DFT results

[PET-MAD (a learned potential)] oxygen on Re(0001) at +4.8% strain: O adsorption energy at 1/4 ML = -5.24 eV, O adsorption energy from 1/4 to 1/2 ML = -4.97 eV, O adsorption energy from 1/2 to 1 ML = -4.06 eV, upright O vibration at 1/4 ML = 516 cm⁻¹
[a tunnelling model on r²SCAN (our DFT code, unrelaxed, k points: 4)] Se substituting for Ge in plane 1 at the interface of amorphous Ti0.33(Si,Ge)0.67 on Si0.5Ge0.5 (site 3, with 1 Ti, 2 Ge and 1 Si neighbors, sample 2): log10 of the contact resistivity in Ω cm² = -9.29
[the mean of r²SCAN and BEEF-vdW] oxygen adsorbed on Nb(110) strained by +1.7%: O adsorption energy at 1/4 ML = -4.91 eV, change in work function at 1/4 ML = -0.10 eV, upright O vibration at 1/4 ML = 460 cm⁻¹, energy of swapping the top two layers under oxygen = 0.00 eV/atom
[DFT-HSE06] Ar hopping along Si⁰-Si³⁺-O at a thick Si(001)/SiO2 interface, model F (entry 7: Si-Si 2.35 Å, Si-O-Si 131°): formation energy relative to the atom in crystalline Si = -5.88 eV, energy change in the hop = -0.576 eV, migration barrier = 0.0473 eV
[a tunnelling model on r²SCAN (VASP, relaxed)] Sb for Si in the film (site 6, with 4 Ti, 1 Ge and 1 Si as neighbours) at a contact of amorphous Ti0.50(Si,Ge)0.50 on Si0.5Ge0.5, sample 12: log10 of the contact resistivity in Ω cm² = -8.75
[PET-MAD (a learned potential, unrelaxed)] Sn dopant occupying Si site 3 in plane 1 of an amorphous Ti0.50Si0.50 contact to Si (3 Ti and 3 Si nearest neighbors, sample 23): segregation energy from the bulk = -0.214 eV
[PET-MAD (a learned potential)] H hopping along NH(for O)-Ga(for Si⁴⁺)-O in amorphous SiO2, model A (around 12: Si-O-Si 123° and 154°) at +5.0% strain: energy change in the hop = 0.975 eV, migration barrier = 1.26 eV
[r²SCAN (our DFT code)] oxygen on a monolayer of Pt on Pt on Pd(111) at +2.2% strain: O adsorption energy at 1/4 ML = -1.43 eV, change in work function at 1/4 ML = 0.06 eV